compound  system  theory  remark  binding energy E_b of the hafnium 4f7/2 level with respect to the vacuum level of the surface without adsorbates (calibrated to one measured line) [eV]
hydroxyl-covered monoclinic HfO2(-111) with OH densities of 2.3 nm⁻² (terminal) and 2.3 nm⁻² (bridging)  surface Hf atom (bonded to 6 O and H; 1.7 Å below the adsorbate-free surface's top heavy atom) beside reacted Ta(NMe2)5 (turned into C10H31N5Ta (with H from the slab, on Hf and O)), surface coverage 0.76 nm⁻²  r2SCAN ΔSCF on r2SCAN+rVV10 geometries  its lab check passed, but had no case like this; its calibration, in a metal, may not carry over; other products may be lower; less sure, as electrons probably drifted into a level that the hole pulls down; less sure for a transition metal in a compound  21.50